Simulation summary

## gas-phase reaction Si(NMe2)3(SH) → Si(NMe2)3 + SH
a collision-limit estimate on r²SCAN-D4//PBE0-D3(BJ) results
remark: not checked against measurements
log10 of an upper bound on the high-pressure rate constant in s⁻¹ (200 °C): -23.1
log10 of an upper bound on the high-pressure rate constant in s⁻¹ (300 °C): -15.8
log10 of an upper bound on the high-pressure rate constant in s⁻¹ (400 °C): -10.8